PBEsol0 run on ordered HgSe0.75S0.25 (P-43m, No. 215) (remark: doubtful: it includes the strain energy of another functional's geometry) finished: mixing enthalpy with respect to F-43m HgS and F-43m HgSe = 3.331 meV/atom